Calculated properties

PBE0-D3(BJ) gives the gas-phase reaction Ge(nPr)Cl3 → GeHCl3 + propene (remark: not checked against measurements) an enthalpy change of the reaction at 298 K of 143.0 kJ mol⁻¹ and a reaction entropy change at 298 K, 1 bar of 165 J/(mol K).
PBE0-D3(BJ) gives the gas-phase reaction Ti(NHtBu)4 → Ti(NH2)(NHtBu)3 + Me2C=CH2 (remark: not checked against measurements) an enthalpy change of the reaction at 298 K of 73.4 kJ mol⁻¹ and a reaction entropy change at 298 K, 1 bar of 208 J/(mol K).